Calculated properties

Calculations on an ultrathin sheet of TiBr3 (isotropic in-plane strain of -1.5%) with DFT-PBEsol yield a computed energy band gap of 0.00 eV.